Task: estimate the B3LYP-D4/C-PCM result for the HF/H3PO4-driven aqueous cleavage of the Si-O bond in the SiO_xN_y model cluster Si(NH2)3-OSiH3 (3 further explicit waters, etchant at 1 mol/L, its parts already together, associative path) (remark: this method missed its lab check; probably overstates the barrier, as another protonated group would leave first; a deeper minimum may come first, from which it would be higher).
Answer: Gibbs energy rise at 25 °C (between the two points that set ωB97M-V's barrier) 92.3 kJ/mol